PBEsol gives Ca₆Ag₆As₅P (P6̄) a mixing energy relative to CaAgP and CaAgAs in the P6̄2m structure of 0.662 meV/atom.
PBEsol predicts that Ca₃Ag₃AsP₂ (P6̄2c) has a mixing energy relative to CaAgP and CaAgAs in the P6̄2m structure of 4.206 meV/atom.